Computed values

1. zincblende Si₀.₅Ge₀.₅: PET-OMat-S (machine-learned potential) relative total energy (Cm phase taken as zero) 6.79 meV/atom